Calculated properties

Compound & Symmetry & System & Theory & Principal EFG component V$_{zz}$ at H [10²¹ V/m²] & Field-gradient asymmetry (V$_{xx}$ − V$_{yy}$)/V$_{zz}$ at the H nucleus & ²H quadrupole coupling constant [MHz] & Highest zero-field quadrupole transition frequency of hydrogen-2 [MHz] \\
\hline
MoO$_{3}$·H$_{2}$O & P2$_{1}$, #4 & element: H & r2SCAN+D4 & 4.00 & 0.09 & 0.276 & 0.213 \\